Computed values

Calculations on the (11-20) surface of Cs3Rb3Bi2 (P3m1) (9.7 Å film) with DFT (PBEsol) yield a mean distance to the nearest neighbour of 3.724 Å, a distance between the film's outermost nuclei of 7.313 Å and a shortest distance between two atoms of 3.591 Å. Calculations on the neutral Ga vacancy (V_{Ga}) in ZrAuGa (P3m1) (54 atoms per supercell) with HSE06 hybrid DFT yield a density of states within about 0.4 eV of the Fermi level of 0.244 states/eV per atom. With PET-OMat-S (machine-learned potential), we obtain for a neutral interstitial H atom (H_{i}) in Cr4SbSe8 (R-3m) (26-atom cell, chemical potentials of the pure elements) a defect formation energy of 0.0 eV. Calculations on a neutral La-on-Pd antisite in LaPd2O4 (I41/a) (28-atom cell, from the pure elements) with MACE-MPA-0 (machine-learned potential) yield a defect formation energy of -6.1 eV. With MACE-MPA-0+D3(BJ) (machine-learned potential), we obtain for neutral Ga on the Sb site (Ga_{Sb}) (site 2 of 6) in ordered In0.125Ga0.875Sb (Pmm2) (32-atom cell, chemical potentials of the pure elements) a defect formation energy of 0.7 eV. With r2SCAN meta-GGA, we obtain for the (11-20) surface of LuCuSi (P63/mmc) (8.1 Å film) a surface energy of 1.8 J/m². With PBEsol+DMFT, we obtain for neutral Ag on the Pt site (Ag_{Pt}) (site 3 of 4) in V2Pt9Ag (P4/mmm) (24 atoms per supercell) a largest lasting moment of a d shell in the paramagnet of 1.053 μB and a largest instantaneous moment of a d shell of 2.095 μB. Calculations on Al-site Cd (Cd_{Al}) in Fe3GaAl (R-3m) (25% Cd doping) with r2SCAN meta-GGA yield a density of states within about 0.4 eV of the Fermi level of 0.583 states/eV per atom, a spin polarisation near the Fermi level of -43.45 %, a net spin moment of the cell of 25.78 μB and a largest spin moment on one atom of 2.430 μB. Calculations on a (001) film of AgSnMnTe3 (slab thickness of about 9 Å, indexed in the ordered cell, Te atoms nearest the surface replaced with S) with DFT (PBEsol) yield a work function of 4.9 eV. Calculations on Zr-site Sb (Sb_{Zr}) in 1T-ZrTe2 (1 out of 9) with vdW-DF3-opt2 yield a density of states within about 0.4 eV of the Fermi level of 0.331 states/eV per atom. Calculations on ordered BeGe0.5Si0.5AsP (P1) with HSE06 hybrid DFT yield a calculated band gap of 1.4 eV. Calculations on the (100) facet of PdAg5 (Cmmm) (8.1 Å thick film) with vdW-DF2 (remark: doubtful: it includes the strain energy of another functional's geometry) yield a surface energy of 0.6 J/m². Calculations on W substituting for Pd in TaPd (P4/nmm) (25% W) with DFT-LDA yield a density of states within about 0.4 eV of the Fermi level of 0.779 states/eV per atom. With DFT (PBEsol), we obtain for Tl-site Cd (Cd_{Tl}) (6-fold site) in NaAgTl2F6 (R3) (1 out of 6) a net spin moment of the cell of 1 μB and a largest spin moment on one atom of 0.529 μB. Calculations on the neutral Ag vacancy (V_{Ag}) (next to 6 Ag and 6 Al) in Ag5Al7 (P2/m) (in the aluminum-rich limit, using a cell of 24 atoms) with r2SCAN meta-GGA yield a defect formation energy of 0.7 eV. With DFT (PBEsol), we obtain for the (11-20) surface of SrMg2F6 (P-31m) (10.5 Å film) a mean distance to the nearest neighbour of 2.005 Å, a distance between the film's outermost nuclei of 9.596 Å and a shortest distance between two atoms of 1.893 Å.